Task: estimate the rev-vdW-DF2//r2SCAN+rVV10 result for the reaction O-H* + O-ZrCl3* → (O)2ZrCl2* + HCl (later ligand exchange; following O-H* + ZrCl4 → O-ZrCl3* + HCl; the grafted Zr is bonded to one O and one OH of the surface) on amorphous SiO2 with 4.1 OH per nm² (1.45 nm² cell) (remark: not checked against measurements; one patch of a glass that a learned potential made).
Answer: ΔE_rxn (separated products) 0.70 eV, energy of reaction to the adsorbed products (desorption not included) 0.44 eV and product desorption energy 0.26 eV

Task: estimate the harmonic transition-state theory on RPBE//rev-vdW-DF2 result for I2* ⟶ 2 I* on Al3Ti(110) with Al termination (remark: no saddle, as the path falls straight to the products; a reactant or product has no intact minimum).
Answer: log₁₀(k_−1/s⁻¹), reverse step, per site with θ = 1 for each reacting adsorbate, T = 300 °C 5.7

Task: estimate the HSE06 result for an interstitial O2 molecule in amorphous In-Ga-Zn oxide (In:Ga:Zn = 2:1:1) (sites beside voids, averaged) (remark: a learned potential made the glass; not checked against measurements, and a related check on crystals missed).
Answer: trap depth E_c − E_t (-2/0) 0.52 eV, trap depth E_c − E_t (-1/0) 0.58 eV and trap depth E_c − E_t (-2/-1) 0.45 eV

Task: estimate the ωB97M-V//r2SCAN+rVV10 result for the ligand transfer F* + SiHCl(CH3)2 → Cl* + SiHF(CH3)2, which hands Cl to a top Hf atom (originally bonded to 5 F and 3 O) on surface-fluorinated monoclinic HfO2(-111) (F coverage: 18.3 atoms/nm²) (1.31 nm² surface cell) (remark: not checked against measurements; the starting site has a lower form; the surface is metastable, as it has a lower form).
Answer: adsorption energy of the unreacted molecule (negative = exothermic) -0.66 eV and reaction energy to the adsorbed products, referenced to the separated reactants, excluding desorption 0.44 eV